Calculated properties

compound, symmetry, system, theory, energy per 46-atom cell relative to the spin state with moments of up to 1.18 μB summing to 4.19 μB [eV]
CoSi, P213, "free-standing 1 nm diameter [110] nanowire, 46 atoms per repeat, as Co23Si23, in a competing spin state with moments of up to 1.18 μB that sum to 4.25 μB", PBEsol on rescaled r2SCAN geometries, 0.002